| Compound | Space group | System | Functional | Remark | Result |
|---|---|---|---|---|---|
| amorphous InGaZnO₄ (a-InGaZnO₄) | - | In atom (bonded to 6 O; 3.23 Å from the defect) at interstitial H (charge -1; as a hydroxyl; nearest metals Ga at 2.6 Å, Zn at 2.6 Å, Zn at 2.8 Å, In at 2.9 Å and In at 3.1 Å) | HSE06 on r2SCAN geometries | such values missed their lab check, which had only other elements; a learned potential made the glass; metals trap two of the electrons, and in HSE06 such forms are almost never as stable as charge +1 | QCC C_Q for In-115 -207 MHz |
| the reaction CFO* → CF* + O* on Ir(211) | - | - | optB88-vdW//rev-vdW-DF2 | the same calculation in rev-vdW-DF2 missed its lab check | barrier height from the adsorbed reactant to the transition state 1.65 eV |
| Ca1 Ge2 Ir2 | I4/mmm, no. 139 | r2SCAN-relaxed structure | PBEsol | - | (ρ₀λ)_a, constant mean free path 22.9 ×10⁻¹⁶ Ω m²; (ρ₀λ)_c, constant mean free path 13.9 ×10⁻¹⁶ Ω m²; resistivity × mean free path (constant MFP, based on direction-averaged conductivity) 18.9 ×10⁻¹⁶ Ω m² |
| Si_ad on Si-terminated NiSi(101) (MnP type) | - | most stable rearrangement of the surface atoms found with 1×1 periodicity | r2SCAN | not checked against measurements; this form of the face wouldn't be stable in equilibrium | Vineyard attempt frequency along [010] 1.4 THz; TS imaginary frequency, magnitude, [010] direction 1.4 THz |
| gaseous SiF3(OEt) | - | name: ethoxytrifluorosilane | CCSD(T)//ωB97X-D3(BJ) | not checked against measurements; the ion is at best metastable; a dipole-bound anion wouldn't show in this basis | adiabatic electron affinity (EA_a) -0.85 eV |
| Mg-doped tetragonal (P42/nmc) ZrO₂ with Mg on 3.12% of cation sites and compensating vacancies on 1.56% of O sites | - | in-plane lattice fixed to the polar phase's (001) plane at -2% biaxial strain, most stable orientation of this phase, one Zr₃₁MgO₆₃ special quasirandom structure | r2SCAN+rVV10 | - | mass density ρ 6.127 g/cm^3; effective polar phonon frequency 243 cm^-1 |
| Ru(0001) surface, no adsorbates or surface termination groups | - | reaction Ti(NMe2)4 → Ti(NMe2)3* + NMe2* (dissociative adsorption), in-plane supercell area 1.01 nm² | rev-vdW-DF2//r2SCAN+rVV10 | r2SCAN+rVV10 missed its lab check on barriers | activation barrier relative to the adsorbed state 0.76 eV; relative energy of the transition state (zero = separated reactants) -2.26 eV; activation energy of the reverse reaction 0.16 eV; max(Ej − Ei) over all states i and later states j of the reaction path 0.76 eV |
| removal of one neutral hydrogen atom from gaseous SiH₃Cl⁻ to leave SiH₂Cl⁻ | - | - | ωB97M-V//ωB97X-D3(BJ) | not checked against measurements; the ion is at best metastable | 0 K dissociation energy 1.64 eV |
| hydroxylated monoclinic ZrO2(-111), with 4.5 bridging OH per nm² | - | F atom (bonded to Zr of the surface; F-surface Zr 1.99 Å; one of 2 alike) of reacted NF3 (split into NO (with O from the slab, with no bond to the surface) and 3 × F (on Zr)), coverage 0.75 per nm² | r2SCAN+rVV10 | other products may be lower | Δz above the uppermost heavy atom of the adsorbate-free surface 0.7 angstrom |
| the gas-phase dissociation Ta(allyl)Cl4 → TaCl4 + allyl | - | - | r2SCAN-D4//ωB97X-D3(BJ) | not checked against measurements | bond dissociation energy at 0 K 1.74 eV |
| [PdCl₃(H₂O)]- in aqueous media | - | square-planar geometry, singlet state | ωB97M-V/SMD//B3LYP-D4 with no outer waters | - | E_HOMO -9.190 eV; E_LUMO (possibly a diffuse state) -0.555 eV; continuum solvation energy -241.9 kJ mol⁻¹; dipole moment (origin at the center of mass) 8.67 D |
| amorphous In-Ga-Zn oxide (In:Ga:Zn = 1:1:2) | - | O atom (bonded to 1 In, 1 Ga and 2 Zn; 3.79 Å from the defect) at an O vacancy (charge +2; the missing O was bonded to 2 In and 2 Zn; nearest metals Zn at 2.0 Å, In at 2.4 Å, In at 2.4 Å, Zn at 3.0 Å and Ga at 3.4 Å) | r2SCAN | not checked against measurements; a learned potential made the glass; includes a lasting rearrangement of the glass; without the cell's charged background, about 0.2 eV higher per unit of positive charge; with the core hole its sign may differ | initial-state oxygen 1s core-electron binding energy minus its mean value in the film without defects 0.21 eV; initial-state contribution to the O 1s binding energy shift, referenced to the same atom with no defect present -0.02 eV |
| gaseous Ru(allyl)Cl(CO)2 | - | name: (allyl)dicarbonylchlororuthenium | ωB97X-D3(BJ) | - | zero-point vibrational energy (ZPVE) 2.479 eV |
| wurtzite Al₀.₆₇Sc₀.₃₃N doped with 16.7% Ga on the cation sites | - | ε = -2% (biaxial), (0001) film, Al₂₄Sc₁₆Ga₈N₄₈ SQS supercell, collective wurtzite-to-wurtzite inversion via the layered-hexagonal geometry | HSE06 on r2SCAN+rVV10 geometries | not checked against measurements | polarization reversal barrier 410.1 meV per formula unit |
| interstitial hydrogen in amorphous gallium zinc oxide (Ga:Zn = 2:1) | - | number of atoms: 168, sample index: 6 | HSE06 (relaxed in HSE06) + transition-state theory with r2SCAN prefactors | a learned potential made the glass; the activation energy is too high, to judge by measurements; the highest saddle's energy is only estimated | Ea of defect diffusion in charge state +1, 100–400 °C 1.30 eV; common logarithm of the pre-exponential diffusion constant D₀ in cm² s⁻¹, charge state +1, 100 to 400 °C -1.1 |
| Mo1 P1 | P6̄m2, no. 187 | free-standing (0001) nanofilm (thickness 0.8 nm), 5-atomic-layer slab, Mo termination on both surfaces, ordered Cl overlayer adsorbed on the upper one at a coverage of 5.5 atoms/nm², 300 K, current ∥ [112̄0] | PBEsol on rescaled r2SCAN geometries | not checked against measurements; the adsorbed atoms are so close that they probably repel and overlap | ballistic-limit G/W 7.28 G₀/nm; ballistic electrical conductance divided by cross-section area 0.715 ×10¹⁵ S/m²; (G_bal/A)/(G_bal/A)_bulk 1.14; conductivity normalised by its bulk value at the same constant τ 0.484 |
| In-Ga-O in the amorphous phase (In:Ga at. ratio 1:1) | - | Ga atom (bonded to 4 O; 2.67 Å from the defect) at an O vacancy (charge +2; the missing O was bonded to 1 In and 2 Ga; nearest metals Ga at 1.8 Å, In at 2.3 Å, Ga at 2.7 Å, Ga at 2.8 Å and In at 3.2 Å) | r2SCAN | such values missed their lab check; a learned potential made the glass; includes a lasting rearrangement of the glass | ⁷¹Ga NMR quadrupolar coupling parameter C_Q -25.5 MHz; ηQ 0.72 |
| bare TiC(100) | - | reaction MoF6 → MoF4* + F* + F* (in which further bonds part too), 1.21 nm² cell | r2SCAN+rVV10 | other bonds change too; the saddle covers only part of the step; the saddle may be that of another motion | Bader partial charge on the reacting Ti atom in the transition-state structure 1.90 e; Bader partial charge on the reacting Mo atom in the transition-state structure 2.32 e; Bader partial charge on the reacting F atom in the transition-state structure -0.72 e |
| the gas-phase dissociation SiOCl(OH) → SiOCl + OH | - | - | r2SCAN-D4//ωB97X-D3(BJ) | not checked against measurements | bond dissociation energy at 0 K 5.03 eV |
| Al₂O₃ on SiO₂ (both amorphous) | - | O atom (bonded to 3 Al at 1.75 to 2.14 Å; 3.6 Å from the defect's centre; 1.2 Å into the amorphous Al2O3 from the interface) at interstitial H (charge -1; 0.5 Å into the amorphous Al2O3 from the interface) in a stack | PBEsol ΔSCF on HSE06 geometries | atoms' shifts narrowly missed their lab check; one small model of the interface; includes a wider rearrangement of the stack | O 1s core-level shift with respect to the mean binding energy in the interior of a-Al₂O₃ without the defect -0.65 eV; O 1s binding energy shift due to initial-state effects, relative to the line averaged over the interior of the amorphous Al₂O₃ before the defect is introduced -0.62 eV; O 1s CLS, screening part (ref. mean line inside defect-free a-Al₂O₃) -0.03 eV |
| a-SiO₂/a-InGaZnO₄ interface with a nearby oxygen vacancy | - | 6.3 Å into the amorphous InGaZnO4 from interface 2, total charge +2, reaction: H in the O vacancy + H on a nearby anion → the vacancy + H2 | HSE06 + transition-state theory with a kT/h prefactor | one path at one site in one model; the reactants have a lower arrangement; not checked against measurements | log10 of the forward rate constant (s⁻¹) from the ZPE-corrected barrier at 125 °C 4.6; log10 of the forward rate constant (s⁻¹) from the ZPE-corrected barrier at 400 °C 8.2 |
| the second intermediate in the aqueous cleavage of the Si-Si bond of Si(OH)3-SiH3 (a cluster model of silicon) by OH⁻ | - | no further explicit waters, etchant at 1 mol/L, associative path; at this point: with the bond broken and a new group on the center | ωB97M-V/SMD//B3LYP-D4 | - | central Si atomic charge (IAO) 1.95 e; net atomic charge of the leaving Si from IAO population analysis -0.29 e |
| Si-centred dangling bond with O₂Si back-bonds near the interface of SiO₂ on Si(001), model #2 | - | 0.9 Å into the amorphous SiO2 from interface 1, total charge 0, reaction: Si-H + HCl → Si-Cl + H2 | HISS | one path at one site in one model; not checked against measurements | activation energy of the forward reaction 1.70 eV; reverse reaction barrier 1.58 eV; total-energy change from initial to final state 0.11 eV |
| Si dangling bond (backed by three C) with added SH near the interface of SiO2 on the polar faces of 4H-SiC | - | distance from interface 1 0.8 Å, within 4H-SiC, (0001) Si-face in contact with SiO₂ | HSE06 | one site in one model; the site was built around H, so may be tight; a lower structure may be missing; the passivant also bonds to other atoms; not checked against measurements | energy released on binding a free SH radical (positive if bound), charge 0 throughout 1.71 eV; binding energy (positive if bound) relative to a free SH radical (Fermi level at mid-gap of 4H-SiC) 1.56 eV; binding energy (positive if bound) relative to a free SH radical (Fermi level at the CBM of 4H-SiC) 1.63 eV |